Calculated properties

Compound, Space group, System, lab value, Theory, Remark, Result
Fe3NiSi, "R-3m, no. 166", -, -, r2SCAN, -, net moment 1.59 μB/atom
AlSiS, Cmcm, -, -, AFQMC on cohesion (with the RPA's size correction), -, cohesive energy by AFQMC 4.38 eV per atom; share of the cohesive energy that comes from correlation 34.2 %
Cu2HgSe2S(010) surface, "Cmc2_1, no. 36", -, -, r2SCAN, -, surface energy 0.35 J/m2
HP-Bi2O3, -, -, -, AMSET (on r²SCAN's bands), -, mobility of electrons in the cell 66.2 cm²/(V s); mobility of holes in the cell 7.2 cm²/(V s)
ordered Ga0.125Al0.875N, "Cm, no. 8", -, -, r2SCAN, -, density 3.65 g/cm³; energy above competing phases 3 meV/atom; cohesive energy 5.65 eV/atom
SrB2O4, Pbcn, -, -, HSE06, -, calculated band gap 6.83 eV
Tm2Ni2Cd3, Cmmm, -, -, "r²SCAN+DMFT at 600 K with a fixed double counting, paramagnetic", 4f levels left out; 4f moments left out, "paramagnet's gap by DMFT 0.0 eV; mass enhancement by DMFT 1.07; electronic heat capacity coefficient γ by DMFT, per formula unit 7.4 mJ/(mol K²); largest instantaneous local moment along one axis by DMFT 0.96 μB; paramagnet's largest lasting local moment along one axis by DMFT 0.02 μB"
Ba2CdRuO6, C2/m, -, -, r2SCAN, -, energy of formation -1.99 eV/atom
K3BrCl2, "P-3m1, no. 164", -, -, "diffusion Monte Carlo on cohesion (with LDA's fixed nodes, against r²SCAN)", -, correction by diffusion Monte Carlo to the cohesive energy 0.06 eV per atom
SiI2Br(021) surface, "Pnma, no. 62", -, -, r²SCAN+rVV10, -, surface energy 0.12 J/m2
C15 CaPt2(100) surface, -, -, -, r2SCAN, -, work function 3.49 eV
TlY4S3, "P6_3/mmc, no. 194", -, -, r2SCAN, -, volume 23.2 Å³/atom
beta-Fe2O3, -, -, "Fe2O3 (γ, defect spinel, Fd-3m): saturation moment per atom = 0.472 μB (4.2 K)", r²SCAN+U, -, net moment 0.00 μB/atom
tetragonal NiRh2O4, -, -, -, r2SCAN, -, energy of formation -0.93 eV/atom
Li8Mn5O10, "P1, no. 1", transition: Néel, -, "HSE06 fit to orders, Monte Carlo", -, Néel temperature by the fit to orders in HSE06 49 K
Hf2Co2Ni5, "C2/m, no. 12", -, -, r2SCAN, -, energy of formation -0.36 eV/atom